DFT results

crystal	symmetry	system	functional	result
BiI₆KMg	P312	under 3 GPa pressure	DFT-HSE06	me* 0.64 m₀
Au₃In₃Ni₃Pd	P3m1	under biaxial strain of -0.8% in the (0001) plane	DFT-PBEsol	average volume per atom 16.7 Å³/atom